With PBEsol, we obtain for TiGeN<sub>2</sub>O in Cc a unit cell dimension a of 9.798 Å, a cell parameter along the b axis of 6.001 Å, a c of 5.241 Å, a crystallographic density D<sub>x</sub> of 3.546 g/cm3, a mean NN distance of 1.802 Å and a β (conventional cell) of 90.03 degrees.
Calculations on a substitutional aluminum impurity at the tin site (AlSn) in wurtzite SnC in P6<sub>3</sub>mc (substitution level 1/18) with PBEsol yield a unit cell dimension a of 3.529 Å, a c of 5.795 Å, an average of the 4 shortest interatomic distances from the doping site of 2.056 Å and a relative change in volume per atom of -1.351 %.
With PBEsol, we obtain for Cu substituting for Ru in CoRu in P4/mmm (1 in 16) a unit cell dimension a of 2.550 Å, a c of 3.588 Å, an average of the 12 shortest interatomic distances from the doping site of 2.559 Å and a relative change in volume per atom of -0.462 %.
With r²SCAN, we obtain for a substitutional carbon impurity at the nitrogen site (CN) (site 5 of 8) in GeSi<sub>5</sub>N<sub>8</sub> in Pm (C doping level: 12.5%) a unit cell dimension a of 7.736 Å, a cell parameter along the b axis of 2.971 Å, a c of 7.767 Å, an average of the 3 shortest interatomic distances from the doping site of 1.804 Å and a relative change in volume per atom of 2.710 %.
Calculations on CuNiS<sub>2</sub> in P3m1 with PBEsol yield a unit cell dimension a of 3.588 Å and a c of 16.38 Å.
With PBE+D3(BJ), we obtain for a substitutional vanadium impurity at the niobium site in NbMoSe<sub>2</sub>Te<sub>2</sub> in P-6m2 (V doping level: 25%) a unit cell dimension a of 3.473 Å, a c of 12.67 Å, an average of the 6 shortest interatomic distances from the doping site of 2.535 Å and a relative change in volume per atom of -0.778 %.
With PBEsol, we obtain for Fe2CoMn2 in I4mm a unit cell dimension a of 2.773 Å and a c of 14.18 Å.
With PBEsol, we obtain for PbGeSSe in Pmn21 a unit cell dimension a of 4.024 Å, a cell parameter along the b axis of 11.55 Å, a c of 4.110 Å, a crystallographic density D<sub>x</sub> of 6.795 g/cm3, a mean NN distance of 2.687 Å and a minimum nearest-neighbour distance of 2.618 Å.